Computed values

Calculations on an Ir atom occupying a Sn lattice site in rutile tin dioxide (space group P42/mnm) (charge +1, spin 1, about D2h symmetry, nucleus: Sn with 6 O at 2.05 to 2.09 Å, 3.21 Å from the atom with the most spin, mean of 2 alike) with PBEsol on HSE06 geometries (remark: the isotropic part lacks core polarization) yield an isotropic ¹¹⁹Sn hyperfine coupling constant A_iso of 90.2 MHz and an anisotropic ¹¹⁹Sn hyperfine coupling constant b (A∥ = a + 2b) of 0.90 MHz.